Computed values

| compound | symmetry | case | method | remark | result |
|---|---|---|---|---|---|
| Hf2CoNiSi2 | R3m | - | PBEsol+DMFT | - | largest paramagnetic-state d-shell local moment at long times 0.312 μB; largest instantaneous d-shell magnetic moment 1.389 μB |
| Sr₂FeAuO₆ (strontium iron gold oxide) | No. 148 | Ca_Sr, 1 of 6 replaced | PBEsol+DMFT | not the ground state | largest paramagnetic-state d-shell local moment at long times 4.416 μB; largest instantaneous d-shell magnetic moment 4.484 μB |
| BaMnIrAs₂ (barium manganese iridium arsenide) | No. 119 | - | PBEsol+DMFT | not the ground state | largest paramagnetic-state d-shell local moment at long times 2.810 μB; largest instantaneous d-shell magnetic moment 3.170 μB |
| FeCu2Al4 | R-3m | (11-20) surface, 10.2 Å film | PBEsol+DMFT | - | largest paramagnetic-state d-shell local moment at long times 0.987 μB; largest instantaneous d-shell magnetic moment 1.944 μB; quasiparticle mass renormalization 1.629 |
| intermetallic Fe₃Co₅Ni₂ | No. 8 | - | PBEsol+DMFT | - | largest paramagnetic-state d-shell local moment at long times 1.495 μB; largest instantaneous d-shell magnetic moment 2.250 μB; quasiparticle mass renormalization 2.322 |
| intermetallic Fe₅Al₂ | No. 166 | neutral V_Fe (site 2 of 3), 28-atom supercell | PBEsol+DMFT | - | largest paramagnetic-state d-shell local moment at long times 2.336 μB; largest instantaneous d-shell magnetic moment 2.627 μB |
| intermetallic Fe₃PtNi₃ | No. 107 | Mn_Ni (next to 8 Fe and 4 Ni), 1 of 15 replaced | PBEsol+DMFT | - | largest paramagnetic-state d-shell local moment at long times 2.229 μB; largest instantaneous d-shell magnetic moment 2.765 μB |
| CuAgMnSiS₄ | No. 82 | - | PBEsol+DMFT | - | largest paramagnetic-state d-shell local moment at long times 4.802 μB; largest instantaneous d-shell magnetic moment 4.823 μB |
| Fe5CoNi4 | - | (110) film, about 8 Å thick ({310} on the underlying tetragonal axes), with Mn for the outermost Fe | PBEsol+DMFT | - | largest paramagnetic-state d-shell local moment at long times 3.966 μB; largest instantaneous d-shell magnetic moment 4.045 μB |
| LaNiCuSi₂ (lanthanum nickel copper silicide) | - | slab model of the (100) surface, ~8 Å thick, indexed on the ordered crystal's axes, outermost Cu replaced by Zn | PBEsol+DMFT | - | largest paramagnetic-state d-shell local moment at long times 0.060 μB; largest instantaneous d-shell magnetic moment 0.991 μB; quasiparticle mass renormalization 1.067 |
| Co₅Si₃ (cobalt silicide) | No. 193 | - | PBEsol+DMFT | - | largest paramagnetic-state d-shell local moment at long times 0.369 μB; largest instantaneous d-shell magnetic moment 1.407 μB |
| Sr₃LaFe₄O₁₂ (strontium lanthanum iron oxide) | No. 229 | neutral La_Sr, 40-atom supercell | PBEsol+DMFT | - | largest paramagnetic-state d-shell local moment at long times 3.994 μB; largest instantaneous d-shell magnetic moment 4.119 μB |
| intermetallic TiCo₃Al₂ | No. 65 | - | PBEsol+DMFT | - | largest paramagnetic-state d-shell local moment at long times 0.242 μB; largest instantaneous d-shell magnetic moment 1.586 μB |
| Ti₆CuTe₂ (titanium copper telluride) | No. 189 | - | PBEsol+DMFT | - | largest paramagnetic-state d-shell local moment at long times 0.176 μB; largest instantaneous d-shell magnetic moment 1.685 μB; quasiparticle mass renormalization 1.243 |
| intermetallic MoFePt₁₄ | No. 123 | - | PBEsol+DMFT | doubtful: differences from other cells or methods may come from unequal k-meshes, smearings or other settings | largest paramagnetic-state d-shell local moment at long times 2.709 μB; largest instantaneous d-shell magnetic moment 2.851 μB |
| intermetallic Y₂Co₂In | No. 127 | - | PBEsol+DMFT | - | largest paramagnetic-state d-shell local moment at long times 0.326 μB; largest instantaneous d-shell magnetic moment 1.450 μB; quasiparticle mass renormalization 1.500 |